Simulation summary

We ran SCAN+rVV10 on 1T-PtS2 (P-3m1) (-3% biaxial strain in the (10-10) plane) and found that its calculated smallest direct gap is 1.188 eV. When Na2MgSiSe4 (I-42m) (lattice parameters set to Na2CdSiSe4 values) is calculated with HSEsol, the calculated smallest direct gap is 3.180 eV. We ran HSE12s on PbBrI (R-3m) and found that its calculated smallest direct gap is 2.895 eV. We ran TASK on InGa4As2P3 (R3m) (lattice parameters set to InAl4As2P3 values) and found that its calculated smallest direct gap is 1.734 eV.